Task: estimate the r²SCAN+rVV10 result for the etch step (*O)3SiF + CF3(g) → (*O)2SiF• + *OCF3 (CF3• breaking the Si-O back bond, from the O side) on SiO<sub>2</sub>(101) (α-cristobalite) with 4.9 F nm⁻² (A = 1.63 nm² per surface cell) (remark: other bonds change too).
Answer: ZPE correction to the activation energy from the adsorbed state -0.04 eV and zero-point vibrational energy correction to the TS energy, with separated reactants as the zero of energy -0.03 eV